Calculated properties

1. Ca2Zn3GaGe4 (P-4m2): r2SCAN CIE 1976 lightness 79, CIELAB a* 0.00, CIELAB yellow-blue coordinate b* 0.00, C*ab 1
2. LaNiCu (Pmma): r2SCAN CIE 1976 lightness 80, CIELAB a* 2, CIELAB yellow-blue coordinate b* 3, C*ab 3
3. La3PtAu2 (Immm): r2SCAN CIE 1976 lightness 93, CIELAB a* -13, CIELAB yellow-blue coordinate b* 40, C*ab 42
4. Rh5Zn2Al (I4/mmm): r2SCAN CIE 1976 lightness 85, CIELAB a* 2, CIELAB yellow-blue coordinate b* 2, C*ab 2